Computed values

Compound; Space group; Method; Result
titanium(III) oxide (Ti₂O₃); C2/m; r²SCAN+U; "hole effective mass along [010] 2.2 m0; effective mass of holes in the c direction 3.7 m0; m_h* normal to the bc plane 40 m0"
W₃Se₄S₂; P6̄m2; r²SCAN+rVV10; "basal-plane hole effective mass 0.71 m0; effective mass of holes in the c direction 1.6 m0"
GaMoSbO₆; P4₂nm; r²SCAN; "basal-plane hole effective mass 5.5 m0; effective mass of holes in the c direction 14 m0"
Sm₄HoN₅; I4; r²SCAN; "basal-plane hole effective mass 0.54 m0; effective mass of holes in the c direction 0.52 m0"
CoNbTe₂; P3m1; r²SCAN+rVV10; "basal-plane hole effective mass 2.3 m0; effective mass of holes in the c direction 1.7 m0"
Cs2PbCl3F; Immm; r²SCAN+rVV10; "hole effective mass along [010] 0.23 m0; m_h* along a 0.41 m0"
C10H10N12O2Zn; P21/c; r²SCAN+rVV10; "hole effective mass along [010] 1.5 m0; m_h* along a 4.9 m0; hole effective mass m_h* normal to the (001) plane 33 m0"
Ca₅BC₄Cl₃; Cmcm; r²SCAN; m_h* along a 0.82 m0
PbTiWO₆; P3̄1c; r²SCAN; "basal-plane hole effective mass 0.71 m0; effective mass of holes in the c direction 0.57 m0"
C₆H₄Br₂ClN; P2₁/c; r²SCAN+rVV10; "hole effective mass along [010] 2.6 m0; effective mass of holes in the c direction 2.8 m0"
Ba₅(BO₃)₃(CN); C222₁; r²SCAN; "m_h* along a 2.1 m0; hole effective mass along [010] 4.2 m0; effective mass of holes in the c direction 7.4 m0"
K4Er3TmTe8; R-3m; r²SCAN+rVV10; "basal-plane hole effective mass 0.36 m0; effective mass of holes in the c direction 2.3 m0"
FeP5O15; P21/m; r²SCAN+U+rVV10; "hole effective mass along [010] 3.4 m0; hole mass 2° off the a-axis 4.1 m0; m_h* (2° from c*) 37 m0"
Pb2SnF8; C2/m; r²SCAN; "hole eff. mass (7° from c) 1.3 m0; hole effective mass along [010] 2.9 m0; effective hole mass along a direction tilted 7° from the normal to the b–c plane 6.8 m0"
LaSbF₈; P2₁/m; r²SCAN; "hole mass 2° off the a-axis 14 m0; hole effective mass along [010] 17 m0"
C₄H₁₀Cl₂N₆O₄Zn; P2₁/c; r²SCAN+rVV10; "effective hole mass along a direction tilted 6° from the normal to the b–c plane 2.7 m0; hole eff. mass (6° from c) 3.7 m0; hole effective mass along [010] 10 m0"